Simulation summary

adsorbate-free Si(001)-(2x1), band of the Sn-H stretch of SnH bonded to three Si (one mode per cell) at the reacting site after the step AsH3(g) → AsH2* + H* (at the two atoms of one dimer (bare Si and bare Sn)), cell area 2.4 nm² by PBEsol (remark: the product may have lower forms) → band position (harmonic approximation) 1821 cm⁻¹
single H substituting for one O in amorphous In–Sc oxide of composition In:Sc = 5:1, charge +1, with H bonded to In at 1.90 Å, Sc at 2.19 Å, In at 2.31 Å, and 2.51 Å from the nearest O by r2SCAN (remark: a learned potential made the glass; this method's wavenumbers just missed their lab check) → ω_max of H (harmonic) 1235 cm⁻¹, Bader charge on H -0.53 e
β-Si₃N₄, C_{Si} center, μ_tot(q = -2) = 0 μB, μ_tot(q = -3) = 1 μB by DD-r2SCAN (remark: one charge is never the lowest (negative U)) → total mass-weighted distortion ΔQ (-2/-3) 5.49 amu^½ Å, maximum ionic displacement between the -2 and -3 charge states 0.89 Å
hydroxylated m-ZrO₂(1̄11) slab with 4.5 bridge-bonded OH per nm² of surface, W atom (bonded to 6 F, and to 2 O of the surface) of intact adsorbed WF6, coverage 0.75 × 10¹⁴ cm⁻² by HSE06 ΔSCF on r2SCAN+rVV10 geometries (remark: not checked against measurements; a bond of the surface opens; less sure, as electrons probably drifted into a level that the hole pulls down; less sure for a transition metal in a compound) → shift in W 4f7/2 core ionisation energy relative to tungsten attached to 6 F in WF₆ gas -3.86 eV
Ge-Ge bond cleavage by HF in the germanium cluster model Ge(GeH₃)(OH)₂-GeH₃ in water, 1 M etchant, 4 more waters treated explicitly, associative channel by PBE0-D3(BJ)/SMD//B3LYP-D4 (remark: this method missed its lab check; in ωB97M-V/SMD it lies below a neighboring minimum, so is no barrier from that side) → G(TS1) − ΣG(isolated reactants) at 25 °C (Ge–F bond formation and 2 H transfers) 48.1 kJ/mol, TS3 free energy referenced to the free reactants (H transfer, 25 °C) 115.9 kJ/mol
indium zinc oxide (amorphous, 1 In per 5 Zn), Zn atom (neighbours O at 1.95, 1.95, 1.98 and 2.17 Å; nearest metal Zn at 2.86 Å; 2.96 Å from the defect) at interstitial H (charge +1; as a hydroxyl; nearest metals Zn at 2.4 Å, Zn at 2.5 Å, Zn at 2.5 Å, Zn at 2.6 Å and In at 2.7 Å) by r2SCAN (remark: not checked against measurements; a learned potential made the glass; without the cell's charged background, about 0.2 eV higher per unit of positive charge; with the core hole its sign may differ) → initial-state chemical shift of the Zn 1s binding energy from its mean in the defect-free film -0.09 eV, Zn 1s binding energy shift in the initial-state approximation, relative to the same atom without the defect -0.37 eV
zircon-type ZrSiO₄, F_{O}–Hᵢ pair, charge -1, spin 1/2, about C1 symmetry, nucleus: Zr with 7 O at 2.19 to 2.35 Å and 1 F at 2.30 Å, with the most spin by r2SCAN on HSE06 geometries → Voronoi spin population of the atom 0.626 electrons
wurtzite GaN, Mn_{Ga}–Sc_{Ga} pair, charge +1, spin 3/2, about Cs symmetry, nucleus: Sc with 4 N at 2.04 to 2.12 Å, part of the defect, 3.16 Å from the atom with the most spin by DD-PBE0 on HSE06 geometries (remark: not checked against measurements; the sign means little, as η is near 1) → nuclear quadrupole coupling constant of ⁴⁵Sc 6.02 MHz
α-cristobalite SiO₂(101) with a single-silanol density of 4.9 nm⁻², reaction O-AlMeCl* + N2O → O-AlCl(OMe)* + N2 (oxidant's insertion; following O-H* + AlMe2Cl → O-AlMeCl* + CH4; the grafted Al is bonded to one O and one OH of the surface), 1.63 nm² supercell by r2SCAN+rVV10 → final length of the Al-O bond formed in the reaction 1.72 Å, final length of the C-O bond formed in the reaction 1.42 Å
adsorbed CHCHCHCHC splitting into adsorbed CHCHCHC and CH on the η2-CuAl(001) slab (Al/Cu-terminated, axes b < c < a) by optB88-vdW//rev-vdW-DF2 (remark: not checked against measurements) → energy of reaction with all species adsorbed separately 0.40 eV
layered hexagonal (held flat) GaN with Zn on 16.7% of the cation sites and Zr on 16.7% of the cation sites, clamped to the wurtzite phase's (0001) plane at -2% biaxial strain, one quasi-random Ga32Zn8Zr8N48 cell by r2SCAN (remark: not checked against measurements) → a-axis length 3.208 Å, lattice parameter c 5.334 Å
cubic diamond (C), substitutional vanadium, charge -1, spin 1, about Td symmetry, nucleus: C with 4 C at 1.53 to 1.55 Å, 4.38 Å from the atom with the most spin, mean of 12 alike by r2SCAN on HSE06 geometries (remark: in a test radical the isotropic part was over 25% off the all-electron value) → isotropic ¹³C hyperfine coupling constant 1.05 MHz, anisotropic ¹³C HFC A_aniso (A∥ = A_iso + 2A_aniso) 0.22 MHz
ZrN (Fm3̄m, no. 225), W randomly substituted for Zr, Zr-site fraction 24%, overall site fraction 12.0/100 by r2SCAN on PBEsol geometries → electronic density of states at the Fermi energy, N(EF) 0.29 states/(eV atom)
bare Au(111), ordered monolayer of the thiol C6H5F9S (R-SH → RS* + ½ H2, R = 1H,1H,2H,2H-perfluorohexyl), 3.43 molecules per nm², 1 per cell by optB88-vdW on rev-vdW-DF2 geometries (remark: not checked against measurements; noisy by about 0.05 eV; without the herringbone reconstruction) → surface work function prior to functionalisation 5.49 eV
an In dangling bond (backed by two P and one O) with added F near the interface of HfO2 on In-terminated InP(001), 1.0 Å into the InP from interface 2, the lower cation-terminated (001) face of InP against HfO2 by HSE06 (remark: one site in one model; the passivant also bonds to other atoms; its depth differs with its charge) → total spin magnetic moment (q = +1) 1 μ_B, d_min of the F atom (bond to Hf, q = +1) 2.172 Å, IAO atomic charge of F for the defect in charge state +1 -0.55 e, largest atomic Hirshfeld spin population, on P, charge state +1 0.27 μ_B
indium gallium oxide (amorphous, 1 In per 2 Ga), O atom (bonded to 1 In and 3 Ga; 2.52 Å from the defect) at an O vacancy holding one H (charge +1; as H on metal; the missing O was bonded to 1 In and 2 Ga; nearest metals Ga at 1.9 Å, In at 2.3 Å, Ga at 2.5 Å, Ga at 2.8 Å and Ga at 3.5 Å) by LAK on r2SCAN geometries (remark: such values missed their lab check; a learned potential made the glass) → nuclear quadrupole coupling constant C_Q of ¹⁷O 1.84 MHz